First-principles data

We ran HSE06 on ScCuTe2 in P-421m and found that its calculated band gap is 1.00 eV.
We ran MACE-MPA-0 (machine-learned potential) on SrAlGaB$_{2}$O$_{7}$ in R3 (-1.5% biaxial strain parallel to (0001)) and found that its mean atomic volume is 14.5 Å^3/atom.